transition-state theory on r2SCAN+rVV10 predicts that the reaction O-H* + HfCp2Me2 → O-Hf(C5H5)Me2* + CpH (HfCp2Me2 = bis(cyclopentadienyl)dimethylhafnium) on amorphous WO3 with an OH density of 4.1 nm⁻², as a model of native W oxide (1.46 nm² cell, gas at 10 Pa) (remark: this method missed its lab check on sticking probabilities; a higher saddle may lie on the way; an unconfirmed saddle; one patch of a glass that a learned potential made; with estimated vibrations) has a log10 of the prefactor of the reaction from the adsorbed state in s⁻¹ at 250 °C of 11.9 and a log10 of the rate constant from the adsorbed state in s⁻¹ at 250 °C of 0.9. transition-state theory on r2SCAN+rVV10 predicts that the reaction Si-H* + Ru(PhEt)(Et-chd) → Si-Ru(Et-chd)(PhEt·H)* (Ru(PhEt)(Et-chd) = (1-ethyl-1,4-cyclohexadiene)(ethylbenzene)ruthenium) on Si(100) (2×1) reconstructed surface with every dimer atom capped by one H (1.18 nm² cell, gas at 10 Pa) (remark: this method missed its lab check on sticking probabilities; a higher saddle may lie on the way; a lower path may exist; crowded by its periodic images; with estimated vibrations) has a log10 of the prefactor of the reaction from the adsorbed state in s⁻¹ at 250 °C of 10.5 and a log10 of the rate constant from the adsorbed state in s⁻¹ at 250 °C of -0.5. transition-state theory on r2SCAN+rVV10 gives the reaction [C4H7O]* + Ru(tmm)(CO)3 → [C4H7O]Ru(tmm)(CO)2* + CO (Ru(tmm)(CO)3 = tricarbonyl(trimethylenemethane)ruthenium) at a full inhibitor layer of butanal (bound by butanal → C4H7O* + ½ H2; 3.8 per nm²) on bare (0001) face of ruthenium (1.57 nm² cell, gas at 10 Pa) (remark: not checked against measurements; from a constrained structure, not a true saddle; with estimated vibrations) a log10 of the prefactor of the reaction from the adsorbed state in s⁻¹ at 250 °C of 12.5 and a log10 of the rate constant from the adsorbed state in s⁻¹ at 250 °C of -9.2. transition-state theory on r2SCAN+rVV10 gives the reaction Hf(NMe2)4 → C8H23HfN4* + H* (by C-H scission; Hf(NMe2)4 = tetrakis(dimethylamido)hafnium) at a full inhibitor layer of aniline (bound by aniline → aniline*; 1.8 per nm²) on bare (111) face of platinum (1.67 nm² cell, gas at 10 Pa) (remark: not checked against measurements; with estimated vibrations) a log10 of the prefactor of the reaction from the adsorbed state in s⁻¹ at 250 °C of 13.1 and a log10 of the rate constant from the adsorbed state in s⁻¹ at 250 °C of 3.6. transition-state theory on r2SCAN+rVV10 predicts that the reaction Hf(NMe2)4 → Hf(NMe2)3* + NMe2* (Hf(NMe2)4 = tetrakis(dimethylamido)hafnium) at a full inhibitor layer of methanethiol (bound by MeSH → CH3S* + ½ H2; 8.1 per nm²) on bare (110) face of tungsten (1.48 nm² cell, gas at 10 Pa) (remark: not checked against measurements; from a constrained structure, not a true saddle; with estimated vibrations) has a log10 of the prefactor of the reaction from the adsorbed state in s⁻¹ at 250 °C of 8.2 and a log10 of the rate constant from the adsorbed state in s⁻¹ at 250 °C of -43.7. transition-state theory on r2SCAN+rVV10 predicts that the reaction O-H* + MoCl5 → O-MoCl4* + HCl at a full inhibitor layer of phenylphosphonic acid (bound by PhPO3H2 + OH* → PC6H6O3* + H2O; 3.4 per nm²), less one molecule per cell, on amorphous SiO2 film surface with an areal OH density of 4.1/nm² (1.45 nm² cell, gas at 10 Pa) (remark: not checked against measurements; from a constrained structure, not a true saddle; one patch of a glass that a learned potential made; the slab has a lower form; with estimated vibrations) has a log10 of the prefactor of the reaction from the adsorbed state in s⁻¹ at 400 °C of 13.2 and a log10 of the rate constant from the adsorbed state in s⁻¹ at 400 °C of -3.9. transition-state theory on r2SCAN+rVV10 gives the reaction Ru(tmm)(CO)3 → Ru(CO)3* + tmm* (Ru(tmm)(CO)3 = tricarbonyl(trimethylenemethane)ruthenium) at a full inhibitor layer of 1-octanethiol (bound by OctSH → C8H17S* + ½ H2; 6.1 per nm²), less one molecule per cell, on bare (111) face of copper (1.48 nm² cell, gas at 10 Pa) (remark: not checked against measurements; from a constrained structure, not a true saddle; the inhibitors move aside, over an unknown barrier; with estimated vibrations) a log10 of the prefactor of the reaction from the adsorbed state in s⁻¹ at 250 °C of 13.3 and a log10 of the rate constant from the adsorbed state in s⁻¹ at 250 °C of -18.4. transition-state theory on r2SCAN+rVV10 gives the reaction O-H* + Ru(dmbd)(CO)3 → O-Ru(CO)3(dmbd·H)* (Ru(dmbd)(CO)3 = tricarbonyl(2,3-dimethylbutadiene)ruthenium) on amorphous Al2O3 film surface with an areal OH density of 7.2/nm² (1.11 nm² cell, gas at 10 Pa) (remark: this method missed its lab check on sticking probabilities; a lower path may exist; one patch of a glass that a learned potential made; the slab has a lower form; with estimated vibrations) a log10 of the prefactor of the reaction from the adsorbed state in s⁻¹ at 250 °C of 12.7 and a log10 of the rate constant from the adsorbed state in s⁻¹ at 250 °C of 1.1. transition-state theory on r2SCAN+rVV10 gives the reaction Si-H* + SiMe3(NMe2) → Si-NMe2* + SiHMe3 (SiMe3(NMe2) = (dimethylamino)trimethylsilane) on 4H-SiC(0001), with one H on each top Si atom (0.98 nm² cell, gas at 10 Pa) (remark: this method missed its lab check on sticking probabilities; on the hexagonally stacked one of this polytype's two terraces; with estimated vibrations) a log10 of the prefactor of the reaction from the adsorbed state in s⁻¹ at 250 °C of 9.9 and a log10 of the rate constant from the adsorbed state in s⁻¹ at 250 °C of -23.6. transition-state theory on r2SCAN+rVV10 gives the reaction [C7H5O2]* + Ru(EtCp)2 → EtCp* + [C7H5O2]Ru(EtCp) (Ru(EtCp)2 = bis(ethylcyclopentadienyl)ruthenium) at a full inhibitor layer of benzoic acid (bound by PhCOOH + NH2* → C7H5O2* + NH3; 4.3 per nm²) on amorphous Si3N4 with 4.3 NH2 and 4.3 NH per 100 Å² of surface (1.16 nm² cell, gas at 10 Pa) (remark: not checked against measurements; from a constrained structure, not a true saddle; its edge-sharing tetrahedra may be unusually reactive; one patch of a glass that a learned potential made; the slab has a lower form; with estimated vibrations) a log10 of the prefactor of the reaction from the adsorbed state in s⁻¹ at 250 °C of 12.9 and a log10 of the rate constant from the adsorbed state in s⁻¹ at 250 °C of -90.2. transition-state theory on r2SCAN+rVV10 gives the reaction O-H* + Ru(tmm)(CO)3 → O-Ru(CO)3(tmm·H)* (Ru(tmm)(CO)3 = tricarbonyl(trimethylenemethane)ruthenium) at a full inhibitor layer of butanethiol (bound by BuSH + OH* → C4H9S* + H2O; 3.0 per nm²), less one molecule per cell, on hydroxylated monoclinic ZrO2 (-111) surface with a bridging OH density of 4.5 nm⁻² (1.33 nm² cell, gas at 10 Pa) (remark: not checked against measurements; an unconfirmed saddle; with estimated vibrations) a log10 of the prefactor of the reaction from the adsorbed state in s⁻¹ at 250 °C of 13.7 and a log10 of the rate constant from the adsorbed state in s⁻¹ at 250 °C of -2.0. transition-state theory on r2SCAN+rVV10 predicts that the reaction Hf(NEtMe)4 → HfC12H32N4(H)* (in which the surface's O-H bond parts, with what it took from the surface in brackets; Hf(NEtMe)4 = tetrakis(ethylmethylamido)hafnium) at a full inhibitor layer of butanethiol (bound by BuSH + OH* → C4H9S* + H2O; 3.3 per nm²), less one molecule per cell, on amorphous HfO2 with 6.7 OH per nm² (1.19 nm² cell, gas at 10 Pa) (remark: not checked against measurements; from a constrained structure, not a true saddle; one patch of a glass that a learned potential made; with estimated vibrations) has a log10 of the prefactor of the reaction from the adsorbed state in s⁻¹ at 250 °C of 9.4 and a log10 of the rate constant from the adsorbed state in s⁻¹ at 250 °C of 8.8. transition-state theory on r2SCAN+rVV10 predicts that the reaction RuCp2 → C10H9Ru* + H* (by C-H scission, on the surface's metal atoms; RuCp2 = bis(cyclopentadienyl)ruthenium) at a full inhibitor layer of acetylacetone (enol) (bound by Hacac → C5H7O2* + ½ H2; 3.4 per nm²) on bare TiN(100) surface (1.78 nm² cell, gas at 10 Pa) (remark: not checked against measurements; from a constrained structure, not a true saddle; with estimated vibrations) has a log10 of the prefactor of the reaction from the adsorbed state in s⁻¹ at 250 °C of 12.8 and a log10 of the rate constant from the adsorbed state in s⁻¹ at 250 °C of -40.3. transition-state theory on r2SCAN+rVV10 predicts that the reaction Ru(EtCp)(NC4H4) → Ru(EtCp)* + NC4H4* (Ru(EtCp)(NC4H4) = (ethylcyclopentadienyl)(pyrrolyl)ruthenium) on bare C54-TiSi2(001) (1.57 nm² cell, gas at 10 Pa) (remark: this method missed its lab check on sticking probabilities; a higher saddle may lie on the way; the adsorbed molecule has a nearly broken bond; the slab has a lower form) has a log10 of the prefactor of the reaction from the adsorbed state in s⁻¹ at 250 °C of 13.3 and a log10 of the rate constant from the adsorbed state in s⁻¹ at 250 °C of 8.0. transition-state theory on r2SCAN+rVV10 gives the reaction [C6H6N]* + MoO2Cl2 → Cl* + [C6H6N]MoO2Cl at a full inhibitor layer of aniline (bound by aniline + OH* → C6H6N* + H2O; 2.7 per nm²) on amorphous TiO2 film surface with an areal OH density of 4.1/nm² (1.46 nm² cell, gas at 10 Pa) (remark: not checked against measurements; an unconfirmed saddle; one patch of a glass that a learned potential made; with estimated vibrations) a log10 of the prefactor of the reaction from the adsorbed state in s⁻¹ at 400 °C of 13.2 and a log10 of the rate constant from the adsorbed state in s⁻¹ at 400 °C of 6.4. transition-state theory on r2SCAN+rVV10 gives the reaction SiH3(NiPr2) → SiH3* + NiPr2* (SiH3(NiPr2) = (diisopropylamino)silane) at a full inhibitor layer of butanethiol (bound by BuSH → C4H9S* + ½ H2; 5.9 per nm²), less one molecule per cell, on bare (110) face of molybdenum (1.54 nm² cell, gas at 10 Pa) (remark: not checked against measurements; from a constrained structure, not a true saddle; the inhibitors move aside, over an unknown barrier; with estimated vibrations) a log10 of the prefactor of the reaction from the adsorbed state in s⁻¹ at 250 °C of 12.0 and a log10 of the rate constant from the adsorbed state in s⁻¹ at 250 °C of -13.0. transition-state theory on r2SCAN+rVV10 gives the reaction Ru(EtCp)2 → Ru(EtCp)* + EtCp* (Ru(EtCp)2 = bis(ethylcyclopentadienyl)ruthenium) on amorphous Ta2O5 film surface with an areal OH density of 4.7/nm² (1.27 nm² cell, gas at 10 Pa) (remark: this method missed its lab check on sticking probabilities; a lower path may exist; one patch of a glass that a learned potential made; the slab has a lower form; with estimated vibrations) a log10 of the prefactor of the reaction from the adsorbed state in s⁻¹ at 250 °C of 11.5 and a log10 of the rate constant from the adsorbed state in s⁻¹ at 250 °C of -17.1. transition-state theory on r2SCAN+rVV10 gives the reaction [C4H9S]* + Ru(tmm)(CO)3 → [C4H9S]Ru(tmm)(CO)2* + CO (Ru(tmm)(CO)3 = tricarbonyl(trimethylenemethane)ruthenium) at a full inhibitor layer of butanethiol (bound by BuSH → C4H9S* + ½ H2; 6.1 per nm²) on bare (0001) face of cobalt (1.47 nm² cell, gas at 10 Pa) (remark: not checked against measurements; from a constrained structure, not a true saddle; with estimated vibrations) a log10 of the prefactor of the reaction from the adsorbed state in s⁻¹ at 250 °C of 12.5 and a log10 of the rate constant from the adsorbed state in s⁻¹ at 250 °C of -56.8.